Simulation summary

- In_Si with additional H near the SiO₂/Si(001) interface of model 3, 3.4 Å into the Si from interface 1: HISS (remark: one site in one model; shallow levels aren't counted) charge state stable for all Fermi levels in the Si band gap 0.00 e